Calculated properties

adsorption structure of HfI4 on bare, non-hydroxylated m-HfO2(-111), 0.76 intact molecules per nm² / r2SCAN+rVV10 / d_min(I_ads-Hf_surf) 3.03 angstrom / d_min(Hf_ads-O_surf) 1.98 angstrom / largest change in Hf–I bond distance upon adsorption 0.351 angstrom